First-principles data

## TaV₃C₄ in Pm3̄m, No. 221
DFT (LDA) results
electronic DOS in a window of about ±0.2 eV centered on the Fermi energy: 0.526 states/eV per atom